Calculated properties

r2SCAN predicts that ZrBa2Li2S5 (space group C2/m, No. 12) has a mean electronic relative permittivity of 5.357 and a long-wavelength refractive index (mean over directions) of 2.314.

r2SCAN gives Y2ScInN4 (space group Cmmm) (remark: doubtful) a mean electronic relative permittivity of 8.576 and a long-wavelength refractive index (mean over directions) of 2.929.

PBEsol gives ordered In0.5Ga0.5Se (space group Cc, No. 9) (remark: doubtful) a mean electronic relative permittivity of 13.06 and a long-wavelength refractive index (mean over directions) of 3.615.

Experiment gives SnSe2 (P-3m1) an electronic permittivity of 10.7 (in the basal plane, infrared reflectivity) and a refractive index of 3.26 (in the basal plane). r2SCAN gives SnSe2 (space group Fdd2, No. 43) a mean electronic relative permittivity of 6.258 and a long-wavelength refractive index (mean over directions) of 2.502.

PBEsol gives BeCdSSe (space group Pmn2_1, No. 31) a mean electronic relative permittivity of 6.327 and a long-wavelength refractive index (mean over directions) of 2.515.

PBEsol predicts that YLaSe4 (space group C2/m, No. 12) has a mean electronic relative permittivity of 8.770 and a long-wavelength refractive index (mean over directions) of 2.961.

r2SCAN gives NbCuO3 (space group C2/m, No. 12) (biaxial ε_∥ = +0.8%, (001) plane) (remark: doubtful) a mean electronic relative permittivity of 5.767 and a long-wavelength refractive index (mean over directions) of 2.401.

In the lab, NbLiO3 (R3c) shows an electronic permittivity of 4.5 (single crystal, at 1060 nm, square of refractive index at 1.06 um), a refractive index of 2.31 (average) and a size of the birefringence of 0.0898 (single crystal, at 650 nm). BLYP predicts that trigonal NbLiO3 has a mean electronic relative permittivity of 5.301, a long-wavelength refractive index (mean over directions) of 2.302 and a birefringence (extraordinary less ordinary index) of -0.064.